Computed values

HSE predicts that ordered Rb₁.₅K₀.₅O (space group R3m) has an E_f of -0.88 eV/atom.
r²SCAN gives CaFeF5 (space group C2/c) an E_f of -3.30 eV/atom.
r2SCAN+rVV10 predicts that TlSbSe2 (space group P21/m) has an E_f of -0.38 eV/atom.
r2SCAN+rVV10 predicts that Cs₃GaCl₆ (space group C222₁) has an E_f of -1.96 eV/atom.
HSE06+D3 gives LaBiOS2 (space group P4/nmm) an E_f of -1.92 eV/atom.
GGA-PBE predicts that Na3MnO4 (space group Pmn21) has an E_f of -1.71 eV/atom.
r2SCAN+rVV10 gives LaBi₂ (space group Cmcm) an E_f of -0.88 eV/atom.
Experimentally, TiF3 (R-3c) has a formation enthalpy of -1435 kJ/mol (298 K). r²SCAN gives rhombohedral titanium(III) fluoride (space group R3̄c) an E_f of -3.65 eV/atom.
r²SCAN predicts that YZnAl (space group P6₃/mmc) has an E_f of -0.51 eV/atom.
When Ti3O5 (C2/m) is measured, the formation enthalpy is -586.9 kcal/mol (298 K). GGA-PBE predicts that gamma-trititanium pentaoxide (space group C2/c) has an E_f of -2.94 eV/atom.
r²SCAN gives AgSb (space group P63/mmc) an E_f of 0.13 eV/atom.
r²SCAN gives CdPt(CN)₄ (space group Immm) an E_f of 0.16 eV/atom.